DFT results

LuGaSe2 (space group Pm) | HISS | calculated minimum direct band gap 0.920 eV
tetragonal Al4GaN5 (space group I-4, tetragonal), under an applied pressure of 5 GPa | r2SCAN meta-GGA | calculated minimum direct band gap 4.313 eV